DFT results

Q: What does r²SCAN-D4//ωB97X-D3(BJ) give for the gas-phase dissociative ionization e⁻ + nHexNH2 → CH3CH2CH2CH2CH2CH2⁺ (rearranged) + NH2 + 2 e⁻ (parent molecule: hexylamine)?
A: The 0 K thermochemical threshold energy is 10.15 eV.